When one triplet O2 molecule in Zr2Al2O7 (amorphous) (most favorable site in one cell, center to nearest glass atom 2.23 Å before insertion, shortest contact after insertion 2.29 Å for O–O) is calculated with PBE0-D3(BJ) on r2SCAN+rVV10 geometries (remark: not checked against measurements; a learned potential made the glass; bonds of the glass change; the search can miss sites where the gas takes an electron or reacts), the solution energy E_sol (gas-phase reference, negative = bound) is 1.27 eV.
When the recoil ejection of Cl from the surface of GaN(0001) surface with Cl at three-quarter coverage with respect to the top Ga layer (outward normal impulse on the chlorine atom, bound to the surface via 2 gallium neighbors and recessed 0.24 Å from the highest atom, 1.05 nm² simulation cell at 0 K) is calculated with r2SCAN molecular dynamics (remark: not checked against measurements; the fragment may still share charge with the slab where its flight was stopped), the estimated outward kinetic energy Ek retained by the chlorine atom after ejection by a recoil of 4.682 eV is 0.02 eV.
We ran PBEsol on r2SCAN geometries on a substitutional Rh atom (RhIr) in iridium [Fm-3m] (remark: not checked against measurements) and found that its heat of solution of Rh from bulk rhodium is -0.10 eV.
We ran r2SCAN molecular dynamics on the recoil ejection of ZrF from the surface of fluorinated monoclinic ZrO2(-111), with 18.0 F per nm² (kick along the outward normal to the group ZrF as a whole, which has 3 Zr-O and 4 Zr-F bonds to the surface and whose Zr lies 1.80 Å below the highest atom, 1.33 nm² cell at 0 K) (remark: not checked against measurements; it probably comes clear as an ion, and the cost of making it neutral is counted; the threshold for a recoil of one of its atoms alone could be quite different) and found that its threshold recoil energy for ejection of Zr as ZrF3 is 15.0 eV.
We ran HSE06 ΔSCF on a Ge atom (bonded to 1 Si at 2.41 Å and 2 Ge at 2.46 to 2.52 Å; 2.1 Å from the defect's centre; 6.2 Å into the Si0.5Ge0.5 from the interface) at a Si vacancy (charge -1; spin moment 1 μB; 4.9 Å into the Si0.5Ge0.5 from the interface) in a stack of epi-Si0.5Ge0.5 on (001) Si with no strain relaxation (remark: atoms' shifts narrowly missed their lab check; one small model of the interface; the mean of any spin-split line) and found that its EB(Ge 2p, with defect) − EB(Ge 2p, same atom without defect) is -0.73 eV.
When an O atom (bonded to 1 In, 1 Ga and 2 Zn; to 1 Ga and 2 Zn without the defect; 2.73 Å from the defect) at an O vacancy holding one H (charge +1; as H on metal; the missing O was bonded to 2 In and 2 Zn; nearest metals In at 1.9 Å, Zn at 2.0 Å, Zn at 2.4 Å, In at 2.6 Å and Ga at 3.5 Å) in a-InGaZnO (In:Ga:Zn = 5:1:3) is calculated with r²SCAN (remark: such values missed their lab check; a learned potential made the glass), the nuclear quadrupole coupling constant C_Q of ¹⁷O is 2.51 MHz and the EFG tensor asymmetry is 0.68.
We ran r2SCAN+rVV10//rev-vdW-DF2 on the reaction Al(CH3CH(CH2)CH3)2(EtCp)* → Al(CH3CH(CH2)CH3)2* + (EtCp)* on Al-terminated NiAl(100) (remark: the same calculation in rev-vdW-DF2 missed its lab check; the path may not begin at the reactant's pose; further bonds break past the saddle) and found that its Ea,app (from the gas-phase reactant) is -2.37 eV.
We ran r2SCAN on HSE06 geometries on Ga on Al's site next to a vacancy of O in theta-Al2O3 [C2/m] (charge -1, spin 1/2, on the Al site with 4 O at a mean 1.77 Å and the O site with 3 Al at a mean 1.79 Å, about C1 symmetry, nucleus: Al with 3 O at 1.81 to 1.88 Å and 1 Ga at 2.42 Å, 2.99 Å from the atom with the most spin) (remark: the isotropic part lacks core polarization) and found that its isotropic ²⁷Al HFCC is 21.1 MHz and its ²⁷Al anisotropic hyperfine constant b (A∥ = a + 2b) is 17.1 MHz.
When the band of the C-H stretch of CH bonded to two C and Ru (5 modes per cell) at the reacting site after the step RuCp2 → Ru(C5H5)* + C5H5* on clean (110) surface of tungsten (1.1 nm² per periodic cell) is calculated with rev-vdW-DF2 (remark: such values missed their lab check in r2SCAN+rVV10; the product may have lower forms), the intensity-weighted centroid of the harmonic frequencies is 3152 cm^-1.
When a surface Sn atom (bonded to 5 O, and to O of the adsorbate; 1.9 Å below the adsorbate-free surface's top heavy atom) beside the adsorbed product of the step OH* + AcOH → OAc* + H2O on hydroxylated rutile SnO2(110) with 4.7 terminal and 4.7 bridging OH per nm² (coverage 0.78 × 10¹⁴ cm⁻²) is calculated with r2SCAN ΔSCF on r2SCAN+rVV10 geometries (remark: its lab check passed, but had no case like this; the product may have lower forms), the ΔEB(Sn 3d5/2) relative to the substrate line is 0.24 eV, the initial-state component of the Sn 3d5/2 binding energy shift with respect to the substrate line is 0.11 eV and the final-state contribution to the Sn 3d5/2 core-level shift relative to the substrate peak is 0.13 eV.
When the gas-phase protolysis SiClI2CH3 + HI → SiClI3 + CH4 is calculated with ωB97M-V//ωB97X-D3(BJ), the enthalpy change from reactants to products at 298 K is -51.9 kJ/mol, the reaction Gibbs energy ΔrG at 100 °C and 1 bar is -44.6 kJ/mol, the reaction Gibbs energy ΔrG at 200 °C and 1 bar is -41.9 kJ/mol, the reaction Gibbs energy ΔrG at 300 °C and 1 bar is -39.0 kJ/mol and the reaction Gibbs energy ΔrG at 400 °C and 1 bar is -35.8 kJ/mol.
When Ta(NMe2)5 adsorbed on fluorinated wurtzite ZnO(10-10), with 11.9 F per nm² (0.50 intact molecules per nm²) is calculated with HSE06-D3//r2SCAN+rVV10 (remark: not checked against measurements; the gap nearly closes, so it's sensitive to the cell and method; the surface is metastable, as it has a lower form; a bond of the surface opens), the adsorption energy E_ads (negative = exothermic) is -2.05 eV.
When the gas-phase formation of Ta(CH3CH2O)I4 and HI from TaI5 and CH3CH2OH by protonolysis is calculated with ωB97X-D3(BJ), the reacting Ta-I bond length in reactant 1 is 2.61 angstrom, the Mayer bond order in reactant 1 of the Ta–I bond involved in the reaction is 1.26, the first reactant's Hirshfeld charge on tantalum is 0.34 e, the length of the reacting H–O bond in the second reactant is 0.96 angstrom and the Mayer bond order (MBO) of the reactive H–O bond in the second reactant is 0.98.
We ran DD-PBE0 on HSE06 geometries on the Pt–Te complex (PtSi–TeSi) in diamond cubic elemental silicon [Fd-3m] (charge +1, spin 1/2, about Cs symmetry, nucleus: Te with 3 Si at 2.57 Å and 1 Pt at 2.59 Å, part of the defect, 2.59 Å from the atom with the most spin) and found that its local spin population from Voronoi analysis is 0.014 electrons.
We ran optB88-vdW on rev-vdW-DF2 geometries on an ordered monolayer of the thiol C12H26S (R-SH → RS* + ½ H2, R = dodecyl) on bare CoSi2(111), ending in a Si-Co-Si trilayer (grafting density 5.47 molecules/nm², 2 per simulation cell) (remark: not checked against measurements; noisy by about 0.05 eV) and found that its substrate work function before coating is 5.31 eV.
When an O dangling bond (backed by two Al) near the interface of amorphous Al2O3 on monolayer MoS2 (1.6 Å into the amorphous Al2O3 from interface 1, total charge 0, reaction: O-H + H′2 → O-H′ + HH′) is calculated with HISS (remark: one path at one site in one model; an end point may not be fully relaxed; not checked against measurements), the saddle-point energy measured from the neutral passivated site and a gas-phase H2 molecule at infinite separation is 1.69 eV and the final-state energy EFS measured from the neutral passivated site and gas-phase H2 at infinite separation is 0.02 eV.
When an O atom (bonded to 4 In; 3.95 Å from the defect) at interstitial H (charge +1; as a hydroxyl; nearest metals In at 2.4 Å, In at 2.7 Å, In at 2.8 Å, In at 2.9 Å and In at 3.7 Å) in a-In2O3 is calculated with LAK on r2SCAN geometries (remark: such values missed their lab check; a learned potential made the glass), the nuclear quadrupole coupling constant C_Q of ¹⁷O is 2.57 MHz.
We ran rev-vdW-DF2 on the reaction RuO3(OH)* + H* → RuO3* + H2O* on Al/Ru-terminated RuAl(110) (remark: this method puts whole depositions too far uphill) and found that its reaction energy with each species adsorbed separately is 0.74 eV.
When the reaction Cu(hfac)(vtms)(g) + 8 O3(g) + 5/2 H2(g) → Cu(s) + vtms(g) + 5 CO2(g) + 8 O2(g) + 6 HF(g) (hfac: hexafluoroacetylacetonate, vtms: vinyltrimethylsilane, SiC5H12) is calculated with optB88-vdW//rev-vdW-DF2 (remark: this method missed its lab check, putting depositions too far uphill), the reaction energy from total electronic energies is -30.10 eV, the reaction free energy at 200 °C with each gas at 1 bar is -36.02 eV, the reaction free energy at 300 °C with each gas at 1 bar is -37.31 eV and the reaction free energy at 400 °C with each gas at 1 bar is -38.59 eV.
We ran RPBE on r2SCAN geometries on one impact of a neutral 5 eV Cl atom on bare Ru(0001) slab (normal incidence, aimed 0.1 Å from the topmost Ru atom, impact parameters 0.10 Å to top-layer Ru and 1.48 Å to Ru lying 2.0 Å below the top, slab temperature 0 K, at maximum force on the projectile) (remark: not checked against measurements; one trajectory, not a mean) and found that its potential energy with respect to the substrate at rest and the projectile at infinite separation is 3.85 eV.
We ran r²SCAN on Au dissolved interstitially in a-SiCN:H with 39% H (charge state q = 0, arithmetic mean over cells) (remark: the glass is a bond-switching model; charge or spin leaves the guest in some cells) and found that its Q_Bader(Au) at the initial minimum of the migration path is -0.36 e, its total spin moment at the initial state (IS) of the hop is 1 μ_B, its distance between Au and the closest neighboring atom in the initial configuration for migration is 1.74 angstrom and its E_strain of the glass (initial state of migration) is 3.16 eV.
When the (100) facet of indium monophosphide [F-43m] (20.7 Å thick slab, stepped cleavage, 5.91 × 5.91 Å surface cell, P atom 0.26 Å below the topmost atom) is calculated with r²SCAN (remark: the clean faces are a reconstruction, which may need heat to form; may depend on the slab's thickness), the net Bader charge is -0.76 e and the minimum P-In distance is 2.385 angstrom.
When the C–Mg complex (CN–MgB) in c-boron nitride (charge +1, spin 1/2, about C1 symmetry, nucleus: N with 3 B at 1.52 to 1.53 Å and 1 Mg at 1.93 Å, with the most spin) is calculated with r2SCAN on HSE06 geometries (remark: probably depends on the cell's size), the ¹⁴N quadrupole coupling constant e²qQ/h is -0.55 MHz and the local spin population from Voronoi analysis is 0.271 electrons.
We ran HSE06 on r2SCAN geometries on Al_Si at the Si core of the basal-plane 90° Shockley partial dislocation in carborundum [P6_3mc] (4H polytype, Burgers vector 1/3⟨1-100⟩, line along ⟨11-20⟩, glide plane (0001), core structure: glide set, with the single-period reconstruction, one defect per 12.3 Å of line) (remark: the same calculation in r2SCAN missed its lab check in Si) and found that its Eb to the dislocation (q = -1, Eb > 0 attractive) is 0.47 eV.
We ran r2SCAN-D4/SMD//B3LYP-D4 on aqueous Ga-P scission with H3PO4 as the etching species (Ga(OH)2(H2O)-PH2 cluster for GaP) (6 additional explicit H₂O, etchant at 1 mol L⁻¹, path starting with binding of the new group at the metal center) (remark: this method missed its lab check; in ωB97M-V/SMD it lies below a neighboring minimum, so is no barrier from that side; includes the metal's uptake of water; the metal may hold too few waters) and found that its TS3 free energy vs. free reactants (Ga-P bond rupture, 25 °C) is -28.8 kJ/mol.
We ran r2SCAN+rVV10 on the reaction H(g) → H(surface) on clean Co(0001) surface after uptake of 1.6 H atoms/nm² (0.63 nm² slab cell) (remark: this method missed its lab check) and found that its ΔEr averaged over coverage from 0 to this value is -2.97 eV.
We ran PBEsol on HSE06 geometries on Cd on C's site in C [Fd-3m] (charge 0, spin 1, about C3v symmetry, nucleus: C with 4 C at 1.52 to 1.55 Å, 2.29 Å from the atom with the most spin, mean of 6 alike) and found that its isotropic HFCC for ¹³C is 13.5 MHz, its dipolar part of the ¹³C hyperfine interaction, (A∥ − A_iso)/2 is 2.21 MHz and its local spin population from Voronoi analysis is 0.034 electrons.
We ran r2SCAN+rVV10 on an unsupported (0001) film of hexagonal (P-3m1) La2O3, 4 cation layers thick (indexed with a = 3.9 Å, b = 3.9 Å, c = 6.1 Å, (2×2) slab, each surface with 3 adsorbed HF per 53 Å²) (remark: not checked against measurements; the film left that phase as it relaxed, and what it became depends on the search; the phase may yet survive in DFT; sensitive to the arrangement of H; the k-mesh can miss a band edge) and found that its ionisation energy (mean of both faces) is 5.05 eV, its depth of the conduction band minimum below the vacuum level, averaged over both faces is 0.83 eV and its theoretical bandgap energy (counting any surface states) is 4.22 eV.
We ran binary-encounter-Bethe (BEB) theory on G0W0 levels//ωB97X-D3(BJ) on gaseous COBr2 (name: carbonyl bromide) (remark: not checked against measurements) and found that its total electron-impact ionization cross section Q_ion(12 eV) is 0.211 Å², its total electron-impact ionization cross section Q_ion(15 eV) is 1.75 Å², its total electron-impact ionization cross section Q_ion(20 eV) is 4.24 Å², its total electron-impact ionization cross section Q_ion(30 eV) is 7.70 Å², its total electron-impact ionization cross section Q_ion(50 eV) is 10.5 Å² and its total electron-impact ionization cross section Q_ion(70 eV) is 11.0 Å².
We ran HSE06 on r2SCAN geometries on an O atom (bonded to 4 Zn; 3.28 Å from the defect) at an O vacancy holding one H (charge +1; as H on metal; the missing O was bonded to 1 Ga and 3 Zn; nearest metals Ga at 1.9 Å, Zn at 2.1 Å, Zn at 2.7 Å, Ga at 2.8 Å and Zn at 3.1 Å) in amorphous Ga-Zn mixed oxide with a molar Ga-to-Zn ratio of 1:1 (remark: such values missed their lab check; a learned potential made the glass) and found that its nuclear quadrupole coupling constant C_Q of ¹⁷O is -2.28 MHz.
We ran optB86b-vdW on a bilayer of BiTeCl (Cl-Bi-Te from the bottom) on BiTeCl (Te-Bi-Cl from the bottom) sliding from AbC AcB to AbC BaC stacking (sites lettered from the bottom, anions in capitals) (remark: not checked against measurements; sensitive to the choice of valence shells) and found that its shear domain-wall energy per unit length in the FK model is 0.562 eV/nm, its tensile-type domain boundary energy (Frenkel-Kontorova) is 0.920 eV/nm and its domain wall (DW) width (tensile type, Frenkel-Kontorova estimate) is 4.22 nm.
When the gas-phase oxidative addition Rh(hfac)(CO) + H2O → RhH(hfac)(OH)(CO) (hfac: hexafluoroacetylacetonate) is calculated with ωB97X-D3(BJ) (remark: a species has a lower, rearranged form), the reaction entropy ΔSr (298 K, 1 bar) is -153.5 J/(mol K) and the ΔZPE_rxn is 4.9 kJ/mol.